Simulation summary

At the r2SCAN+rVV10 level, a chalcopyrite MgSiN2(110) slab shows a surface energy of 2.45 J/m².
According to DFT-r2SCAN, a NiScHo(012) slab (space group No. 62) (non-spin-polarized) has a surface energy of 1.37 J/m².
At the DFT-r2SCAN level, a TiP-type HfAs(10-12) slab shows a surface energy of 1.41 J/m².
At the DFT-r2SCAN level, an Al4La2Sr6O15(001) slab (space group No. 5) shows a surface energy of 0.95 J/m².